Q: What does HSE06 give for Li substituting for Ag (site 2 of 4) in Ag4Al7 in P1 (1 in 12)?
A: The electronic density of states near the Fermi level (within about 0.4 eV) is 0.257 states/eV per atom.